First-principles data

formula; space group; theory; E_form [eV per atom]
V2MnBaK2O8; P-3m1; hybrid DFT (HSE06); -2.57